Simulation summary

Calculations on the Si_2O≡Si• dangling bond with added OH, near the HfSiO4/Si(001) interface (0.7 Å into the Si from interface 1, the upper (001) face of Si against HfSiO4) with DFT (r2SCAN) (remark: one site in one model; the site was built around H, so may be tight; a lower structure may be missing; not checked against measurements) yield a passivation reaction energy (negative if exothermic) exchanging atoms with O2 molecules and H2 molecules (Fermi level at mid-gap of Si) of -4.57 eV and a passivation reaction energy (negative if exothermic) from H2O, releasing 1/2 H2 (Fermi level at mid-gap of Si) of -2.09 eV. Calculations on an As dangling bond (backed by three Ga) with added OH near the interface of HfO2 on GaAs(110) (1.1 Å into the GaAs from interface 2, the lower (110) face of GaAs against HfO2) with hybrid DFT (HSE06) (remark: one site in one model; the site was built around H, so may be tight; a lower structure may be missing; the passivant doesn't stay bonded at the defect; the defect moves or rebonds away from this site; its depth differs with its charge; not checked against measurements) yield a passivation reaction energy (negative if exothermic) exchanging atoms with O2 molecules and H2 molecules (Fermi level at mid-gap of GaAs) of -3.44 eV and a passivation reaction energy (negative if exothermic) from H2O, releasing 1/2 H2 (Fermi level at mid-gap of GaAs) of -0.82 eV. With DFT (r2SCAN), we obtain for a Ge dangling bond (backed by three Si) with added OH near the interface of SiO2 on relaxed Si0.75Ge0.25(001) (0.6 Å into the Si0.75Ge0.25 from interface 2) (remark: one site in one model; the site was built around H, so may be tight; a lower structure may be missing; not checked against measurements) a passivation reaction energy (negative if exothermic) exchanging atoms with O2 molecules and H2 molecules (Fermi level at mid-gap of Si0.75Ge0.25) of -3.03 eV and a passivation reaction energy (negative if exothermic) from H2O, releasing 1/2 H2 (Fermi level at mid-gap of Si0.75Ge0.25) of -0.55 eV. Calculations on a Si dangling bond (backed by three C) with added OH near the interface of Al2O3 on 4H-SiC(0001) (0.9 Å into the 4H-SiC from interface 1, the Si face, (0001), of 4H-SiC against Al2O3) with hybrid DFT (HSE06) (remark: one site in one model; the site was built around H, so may be tight; a lower structure may be missing; its depth differs with its charge; not checked against measurements) yield a passivation reaction energy (negative if exothermic) exchanging atoms with O2 molecules and H2 molecules (Fermi level at mid-gap of 4H-SiC) of -5.27 eV and a passivation reaction energy (negative if exothermic) from H2O, releasing 1/2 H2 (Fermi level at mid-gap of 4H-SiC) of -2.65 eV. With HISS, we obtain for an N dangling bond (backed by three Ga) with added OH near the interface of Si3N4 on the polar faces of GaN (1.0 Å into the GaN from interface 2, the N face, (000-1), of GaN against Si3N4) (remark: one site in one model; the site was built around H, so may be tight; a lower structure may be missing; a nearby site is lower; a lower state of another sort isn't counted; its depth differs with its charge; not checked against measurements) a passivation reaction energy (negative if exothermic) exchanging atoms with O2 molecules and H2 molecules (Fermi level at mid-gap of GaN) of -1.52 eV and a passivation reaction energy (negative if exothermic) from H2O, releasing 1/2 H2 (Fermi level at mid-gap of GaN) of 1.24 eV.